DFT results

Task: estimate the r²SCAN result for Zn impurity in tantalum(III) nitride (TaN) in P-62m, hexagonal (chemical-potential range limited by precipitation of the pure elements or by vacancies forming spontaneously, without other compounds as competing phases) (remark: this method missed its lab check; may not be converged with the cell's size; this route is in doubt).
Answer: activation energy for Ta-vacancy-mediated diffusion at equilibrium under Ta-rich conditions, referenced to the most stable site 6.85 eV and equilibrium activation energy for diffusion by the Ta vacancy mechanism, relative to its most stable site (N-rich limit) 4.15 eV

Task: estimate the RPBE on r2SCAN geometries result for Sc impurity in ditantalum carbide (Ta2C) in P-3m1, trigonal (chemical-potential range limited by precipitation of the pure elements or by vacancies forming spontaneously, without other compounds as competing phases) (remark: the same calculation in r2SCAN missed its lab check).
Answer: activation energy for Ta-vacancy-mediated diffusion at equilibrium under Ta-rich conditions, referenced to the most stable site 8.19 eV and equilibrium activation energy for diffusion by the Ta vacancy mechanism, relative to its most stable site (C-rich limit) 7.20 eV